First-principles data

r²SCAN+rVV10 gives S2Sc2Te (space group Immm, orthorhombic) a lattice thermal conductivity in its best direction at 300 K by the Boltzmann equation in r2SCAN of 8.01 W/(m K).

r2SCAN meta-GGA predicts that Cu2Se3SiTeZn (space group Cm, monoclinic) has a lattice thermal conductivity in its best direction at 300 K by the Boltzmann equation in r2SCAN of 5.51 W/(m K).

r2SCAN meta-GGA gives Zn3BeO4 (space group I-42m) a lattice thermal conductivity in its best direction at 300 K by the Boltzmann equation in r2SCAN of 23.68 W/(m K).

r²SCAN+rVV10 predicts that Sr2TeBr2 (space group P-3m1) has a lattice thermal conductivity in its best direction at 300 K by the Boltzmann equation in r2SCAN of 1.18 W/(m K).

r²SCAN+rVV10 predicts that CdMg2Te3 (space group Cc, monoclinic) has a lattice thermal conductivity in its best direction at 300 K by the Boltzmann equation in r2SCAN of 4.98 W/(m K).

r²SCAN+rVV10 gives AlAsSeZn (space group R3m, rhombohedral) a lattice thermal conductivity in its best direction at 300 K by the Boltzmann equation in r2SCAN of 20.42 W/(m K).